TM predicts that BaAg2P2 in I4/mmm (on the lattice of BaCu2P2) has a density of states within about 0.2 eV of the Fermi level of 0.463 states/eV per atom.

DFT (PBEsol) gives CuZnGa in No. 189 a density of states within about 0.2 eV of the Fermi level of 0.228 states/eV per atom, a shear modulus (Hill average) of 25.06 GPa, a Young's modulus (Hill average) of 69.65 GPa, an elastic constant C11 of 191.7 GPa, an elastic constant C12 of 76.72 GPa and an elastic constant C13 of 75.17 GPa.

HSEsol gives ZrPtRuZn in No. 216 a density of states within about 0.2 eV of the Fermi level of 0.068 states/eV per atom.

HSE06 hybrid DFT gives CaLaPtCu in No. 38 a density of states within about 0.2 eV of the Fermi level of 0.559 states/eV per atom and a mean Fermi velocity of 4.146 10⁵ m/s.

HSE06 hybrid DFT gives Ti2Zn2Sn in Cmmm (on the lattice of Sc2Zn2Sn) a density of states within about 0.2 eV of the Fermi level of 0.577 states/eV per atom.

HISS gives Ti4ZnCoN2 in No. 38 (biaxial ε∥ = -2.4%, (010) plane) a density of states within about 0.2 eV of the Fermi level of 0.387 states/eV per atom, an energy relative to the unstrained cell of 20.47 meV/atom and a mean in-plane stress, positive in tension of -12.40 GPa.

r2SCAN+SOC gives MnB4 in No. 58 a density of states within about 0.2 eV of the Fermi level of 0.109 states/eV per atom, a largest spin moment on one atom of 0.717 μB and a largest orbital moment on one atom, in size of 0.000 μB.

HISS gives ScTa2Ru3 in No. 123 (at the lattice parameters of LaTa2Ru3) a density of states within about 0.2 eV of the Fermi level of 0.497 states/eV per atom.

LAK gives Lu2PdAg in No. 123 (under uniaxial strain of +1.5% in the [110] direction, other dimensions fixed) (remark: doubtful) a density of states within about 0.2 eV of the Fermi level of 0.525 states/eV per atom and a mean Fermi velocity of 7.132 10⁵ m/s.

vdW-DF3-opt2 gives ordered Ga0.5Al0.5Bi in No. 160 a density of states within about 0.2 eV of the Fermi level of 0.065 states/eV per atom.

r2SCAN-L predicts that CaZnSn in No. 194 (at the lattice parameters of BaZnSn) has a density of states within about 0.2 eV of the Fermi level of 0.324 states/eV per atom.

r2SCAN meta-GGA predicts that YSi2 in P6/mmm (+3.6% uniaxial strain along [1-100], other dimensions held) has a density of states within about 0.2 eV of the Fermi level of 0.544 states/eV per atom, a mean Fermi velocity of 7.283 10⁵ m/s and a uniaxial stress, positive in tension of 3.375 GPa.

DFT (PBEsol) gives AgCu2AsTe4 in No. 121 a density of states within about 0.2 eV of the Fermi level of 0.310 states/eV per atom.

r2SCAN+rVV10 gives HfSi in No. 63 a density of states within about 0.2 eV of the Fermi level of 0.248 states/eV per atom.

optB88-vdW gives MoAl4 in R-3m a density of states within about 0.2 eV of the Fermi level of 0.454 states/eV per atom.

PBEsol+SOC predicts that D019 WCo3 in P63/mmc (-3% biaxial strain in the (10-10) plane) has a density of states within about 0.2 eV of the Fermi level of 0.812 states/eV per atom, a largest spin moment on one atom of 0.269 μB and a largest orbital moment on one atom, in size of 0.011 μB.

r2SCAN meta-GGA gives Ti4IrZn in P4/mmm a density of states within about 0.2 eV of the Fermi level of 0.582 states/eV per atom.

BLYP gives Ta3W in No. 123 a density of states within about 0.2 eV of the Fermi level of 1.156 states/eV per atom and a mean Fermi velocity of 5.440 10⁵ m/s.

AM05 predicts that Co2MnNiB2 in Fmm2 (+0.75% shear strain between [001] and [100]) has a density of states within about 0.2 eV of the Fermi level of 0.994 states/eV per atom, a spin polarisation near the Fermi level of -38.34 % and a largest spin moment on one atom of 2.446 μB.

SOGGA predicts that Pb2ZrNbO6 in No. 160 has a density of states within about 0.2 eV of the Fermi level of 0.388 states/eV per atom.

DFT (PBEsol) predicts that Sc2AsTe in No. 194 (biaxial ε∥ = -2%, (0001) plane) has a density of states within about 0.2 eV of the Fermi level of 0.505 states/eV per atom, an energy relative to the unstrained cell of 7.397 meV/atom and a mean in-plane stress, positive in tension of -2.810 GPa.

DFT (PBEsol) predicts that La2Au in No. 166 (at the lattice parameters of La2Rh) (remark: doubtful: it relaxed to a cell whose proportions differ from the given one's by over 8%) has a density of states within about 0.2 eV of the Fermi level of 1.075 states/eV per atom, a mean Fermi velocity of 3.506 10⁵ m/s, a Drude plasma energy (mean over directions) of 3.967 eV, a Drude plasma energy (in the basal plane) of 3.827 eV, a Drude plasma energy (along c) of 4.234 eV and a resistivity times mean free path, ρλ (mean over directions) of 13.64 10⁻¹⁶ Ω m².

OFR2 predicts that NbAsP in No. 129 has a density of states within about 0.2 eV of the Fermi level of 0.405 states/eV per atom.

MS-PBEl gives TiSe in No. 187 (at the lattice parameters of TiS) a density of states within about 0.2 eV of the Fermi level of 0.161 states/eV per atom and a mean Fermi velocity of 2.545 10⁵ m/s.

WC predicts that InSnSb in No. 156 (uniaxial strain ε = -0.75% along [0001]) has a density of states within about 0.2 eV of the Fermi level of 0.404 states/eV per atom.

DFT (PBEsol) gives TaAlAg4 in No. 216 a density of states within about 0.2 eV of the Fermi level of 1.114 states/eV per atom, a shear modulus (Hill average) of 28.48 GPa, a Young's modulus (Hill average) of 79.74 GPa, an elastic constant C11 of 154.3 GPa, an elastic constant C12 of 122.3 GPa and an elastic constant C44 of 41.91 GPa.

r2SCAN+rVV10 gives Y2LiSi2 in No. 127 a density of states within about 0.2 eV of the Fermi level of 0.531 states/eV per atom.

MS1 predicts that Sc6Al2CN in No. 225 (uniaxial strain ε = +1.2% along [111]) has a density of states within about 0.2 eV of the Fermi level of 0.324 states/eV per atom, an energy relative to the unstrained cell of 1.272 meV/atom and a uniaxial stress, positive in tension of 2.286 GPa.

vdW-DF2 gives LaAuCuGa in No. 160 a density of states within about 0.2 eV of the Fermi level of 0.724 states/eV per atom and a mean Fermi velocity of 3.752 10⁵ m/s.

r2SCAN meta-GGA predicts that Ba2Pt2Zn in No. 166 (at the lattice parameters of Ba2Rh2Zn) has a density of states within about 0.2 eV of the Fermi level of 0.479 states/eV per atom.

HSE06 hybrid DFT gives Ba2Ag in No. 166 a density of states within about 0.2 eV of the Fermi level of 0.953 states/eV per atom and a mean Fermi velocity of 3.889 10⁵ m/s.

DFT-LDA gives HfTi2Te6 in No. 162 ((0001) in-plane biaxial strain of -3%, no out-of-plane cell relaxation) a density of states within about 0.2 eV of the Fermi level of 0.479 states/eV per atom.